According to r2SCAN, the (-412) surface of CdZn7In8P8S8 (P1) has a surface energy of 0.58 J/m2. At the r2SCAN level, the (112) face of Ta$_3$W$_2$ (I4/mmm) shows a surface energy of 3.15 J/m2. According to r2SCAN, the (201) face of Co$_2$Ir (Cm) has a surface energy of 2.45 J/m2. According to r2SCAN, the (001) surface of CoIr2Te6 (C2/m) has a surface energy of 0.51 J/m2. At the r2SCAN level, the (0001) face of ZrBeB (P6$_3$/mmc) shows a surface energy of 2.70 J/m2. At the r2SCAN level, the (111) surface of Ca6TaO8 (Fm-3m) shows a surface energy of 0.74 J/m2. At the r2SCAN level, the (116) surface of PrPd2Si2 (I4/mmm) shows a surface energy of 1.41 J/m2. At the RPBE level, the ErPd3S4(110) surface (Pm-3n) (remark: perhaps lowered by a distortion) shows a surface energy of 0.58 J/m2. According to r2SCAN, the (112) face of BaW$_2$O$_6$ (C2/m) has a surface energy of 0.74 J/m2. According to r2SCAN, the (010) face of AgMg$_2$InS$_4$ (Cm) has a surface energy of 0.52 J/m2. At the r2SCAN level, the (100) face of Na$_2$PtH$_2$F$_8$ (C2/m) shows a surface energy of 0.22 J/m2. According to r2SCAN, the (011) face of olivine-type NaSmGeO$_4$ has a surface energy of 1.17 J/m2. According to r2SCAN, the (010) surface of HfAsTe (Immm) has a surface energy of 0.51 J/m2. At the r²SCAN+U+rVV10 level, the (100) face of SnVO$_4$ (I4$_1$md) shows a surface energy of 0.97 J/m2. At the r2SCAN level, the (112) face of Sr$_4$Sb$_2$Te (I$\bar{4}$2d) shows a surface energy of 0.60 J/m2. According to r2SCAN, the (001) face of Nb$_4$Ni$_5$Sn$_5$ (I$\bar{4}$) (no spin) (remark: may be polar) has a surface energy of 1.98 J/m2. At the r2SCAN level, the (110) surface of Ti2Ni2In (P42/mnm) (no spin) shows a surface energy of 1.95 J/m2. According to r²SCAN+rVV10, the (210) surface of MgZn3S4 (P-43m) has a surface energy of 0.89 J/m2. According to r2SCAN, the (100) surface of KAlO2 (Fd-3m) (remark: perhaps lowered by a distortion) has a surface energy of 1.11 J/m2. According to r²SCAN+rVV10, the (111) face of Hg$_2$InBr (Cmcm) (remark: perhaps lowered by a distortion) has a surface energy of 0.28 J/m2. At the r2SCAN level, the (110) face of L12 Ni$_3$Pt shows a surface energy of 2.26 J/m2. At the r2SCAN level, the (211) face of Y$_{16}$Rh$_{15}$In (Fm$\bar{3}$m) shows a surface energy of 1.39 J/m2. According to r2SCAN, the (331) face of palladium has a surface energy of 1.76 J/m2. When Pd (fcc, Fm-3m) is measured, the mean surface energy is 2.1 J/m². According to r2SCAN, the (10$\bar{1}$0) face of Zr$_2$VRe$_3$ (P6$_3$/mmc) has a surface energy of 2.95 J/m2.